C on N's site next to Si on B's site in h-BN in P63/mmc (at the measured lattice, charge +1, spin 1/2, about Cs symmetry, nucleus: N with 2 B at 1.44 to 1.45 Å and 1 Si at 1.67 Å, 2.76 Å from the atom with the most spin, mean of 2 alike) was studied in hybrid DFT (HSE06), where its p contribution to the site's PAW-sphere spin magnetisation equals 0.012 electrons.

Within r2SCAN on r2SCAN+rVV10 geometries, a C atom (in a molecule with no bond to the surface; bonded to 2 H and 2 C) of intact adsorbed (3-aminopropyl)triethoxysilane on hydroxylated α-Al2O3(0001), with 15.3 bridging OH per nm² (coverage 0.73 per nm²) is found to have a Bader charge on C in the ground state of 0.05 e, a final-state partial charge on C from Bader analysis, including the charge of the core hole of -1.05 e and a Bader electron gain ΔN of the adsorbate in response to core ionization (overestimates the transferred charge) of 0.07.

The reaction Si-H* + SiH3(NMe2) → Si-SiH3* + HNMe2 (ligand exchange on a hydrogen-ended surface) on Si(100)-(2×1), with one H on each dimer atom (1.18 nm² cell) was studied in RPBE//r2SCAN+rVV10 (remark: not checked against measurements), where its barrier height ΔE‡ referenced to the adsorbed reactant state equals 0.89 eV, its ΔE‡ relative to separated reactants equals 1.15 eV, its reverse activation energy relative to the adsorbed products equals 0.86 eV and its overall ΔE‡ including the desorption step (greatest rise from any state to any that follows it) equals 1.15 eV.

Within r2SCAN-D4//ωB97X-D3(BJ), an intermediate of the gas-phase ligand exchange Ru(CH2CHCH2)2(cod) + Al(CH3)3 → Ru(CH2CHCH2)(CH3)(cod) + Al(CH2CHCH2)(CH3)2 (singlet, with both the old and the new bonds; cod: 1,5-cyclooctadiene) (remark: not checked against measurements) is found to have a relative enthalpy at 298 K (vs. separated reactants) of 57.1 kJ/mol.

Within DFT (r2SCAN), an O atom (bonded to 1 In and 2 Ga; 3.04 Å from the defect) at two interstitial H from a split H2 (charge 0; as one H on metal and a hydroxyl; the metals nearest to either H are Zn at 1.6 Å, Zn at 1.9 Å, Ga at 2.3 Å, Zn at 2.5 Å and In at 2.7 Å) in amorphous phase of In-Ga-Zn-O with 3:1:2 cation stoichiometry (remark: such values missed their lab check; a learned potential made the glass; includes a lasting rearrangement of the glass) is found to have a ¹⁷O NMR quadrupolar coupling parameter C_Q of 4.98 MHz and an electric field gradient asymmetry parameter of 0.74.

An O atom (bonded to 1 In and 2 Zn at 1.86 to 2.12 Å) in amorphous phase of In-Ga-Zn-O with 5:1:6 cation stoichiometry (defect-free, melt-quenched sample 5) was studied in LAK on r2SCAN geometries (remark: such values missed their lab check; a learned potential made the glass), where its ¹⁷O NMR quadrupolar coupling parameter C_Q equals 4.49 MHz.

C<sub>Se</sub> in zinc(II) selenide (ZnSe) (charge state -2, free-carrier scattering neglected, defect concentration 1 × 10²⁰ cm⁻³) was studied in r2SCAN + T-matrix and Boltzmann transport (remark: this method missed its lab check on dopants that give free carriers; the defect's scattering is probably a little low), where its mean phonon-defect scattering rate τ⁻¹ at 0.5 THz from the force-constant perturbation V<sub>K</sub> alone equals 0.027 ns⁻¹, its mean phonon-defect scattering rate τ⁻¹ at 1 THz from the force-constant perturbation V<sub>K</sub> alone equals 0.54 ns⁻¹, its mean phonon-defect scattering rate τ⁻¹ at 1.5 THz from the force-constant perturbation V<sub>K</sub> alone equals 6.9 ns⁻¹, its mean phonon-defect scattering rate τ⁻¹ at 2 THz from the force-constant perturbation V<sub>K</sub> alone equals 54 ns⁻¹ and its mean phonon-defect scattering rate τ⁻¹ at 3 THz from the force-constant perturbation V<sub>K</sub> alone equals 93 ns⁻¹.

Within TASK on r2SCAN geometries, GaP (F-43m) with Si replacing 3.12% of the P atoms (7.7×10²⁰ cm⁻³) (regularly spaced neutral dopants, constrained to the pristine r2SCAN cell, no SO coupling) (remark: the same calculation in HSE06 missed its lab check) is found to have an optical effective mass m*<sub>opt</sub> (undoped host, rigid bands, same hole concentration) of 0.436 mₑ and an unscreened ħω_p (undoped host, rigid bands, same hole concentration) of 1.56 eV.